Q: What does SevenNet-l3i5 (machine-learned potential) give for the Y-Hf-In compound Y2HfIn2 (Immm, no. 71) (remark: doubtful: it relaxed to a cell whose proportions differ from the given one's by over 8%)?
A: The shear modulus (Hill average) is 21.03 GPa, the Young's modulus (Hill average) is 57.09 GPa, the Poisson's ratio (Hill average) is 0.357, the longitudinal speed of sound in a polycrystal is 3.621 km/s, the transverse speed of sound in a polycrystal is 1.706 km/s and the elastic Debye temperature is 190.7 K.

Q: What does r²SCAN+D3(BJ) give for Ba4RhAsBrCl (P2/m)?
A: The volume is 35.2 Å³/atom.

Task: estimate the DFT (r2SCAN) result for the Ta-Nb-Zn compound TaNbZn2 (P4/mmm, no. 123).
Answer: resistivity times mean free path, ρλ (along c) 25.65 10⁻¹⁶ Ω m²

Q: What does EAM (force field) give for the Ti-W compound TiW4 (I4/m, no. 87)?
A: The lowest optical phonon at the zone centre (negative if imaginary) is 127.4 cm⁻¹.